monoclinic ZnGaInO<sub>4</sub> [P2/m], Ir<sub>Ga</sub>, Ga and Zn ordered in rows, charge +3, spin 1/2, about Cs symmetry, nucleus: Ga with 4 O at 1.85 to 1.94 Å, 3.24 Å from the atom with the most spin
functional: PBEsol on HSE06 geometries
remark: the isotropic part lacks core polarization
isotropic ⁶⁹Ga hyperfine coupling a: -5.33 MHz
axial ⁶⁹Ga hyperfine coupling b (A∥ = a + 2b): 0.23 MHz

a-SiO<sub>2</sub> with a surface OH coverage of 4.1 per nm², tetrakis(ethylmethylamido)hafnium adsorbed on a full inhibitor layer of trimethoxy(propyl)silane (bound by Si(nPr)(OMe)3 + H* → SiC5H13O2* + CH4O; 2.8 per nm²), less one molecule per cell,, 1.45 nm² cell
functional: ωB97M-V//r²SCAN+rVV10
remark: not checked against measurements; crowded by its periodic images; one patch of a glass that a learned potential made; the slab has a lower form
molecular adsorption energy (negative if bound): -1.35 eV